Calculated properties

cubic CsLaTa2O6 [Fm-3m] | LDA | density of states within about 0.2 eV of the Fermi level 0.303 states/eV per atom
rhombohedral ZrIrNiSn [R3m], uniaxially strained by -2.4% along [11-20] | LDA (VWN) | density of states within about 0.2 eV of the Fermi level 0.680 states/eV per atom | mean Fermi velocity 3.466 10⁵ m/s